DFT results

Compound; Case; Theory; Remark; Minimum harmonic wavenumber among the band's modes [cm^-1]; Highest harmonic normal-mode frequency within the band [cm^-1]
(101) surface of α-cristobalite SiO2 with 4.9 Q³ silanols/nm²; band of the symmetric C-H stretch of CH3 bonded to O (3 modes per cell) at the reacting site after the step O-H* + Si(nPr)(OMe)3 → O-Si(OMe)3* + C3H8, 1.6 nm² cell; r2SCAN+rVV10; "such values missed their lab check in r2SCAN+rVV10; the product may have lower forms"; 3004; 3026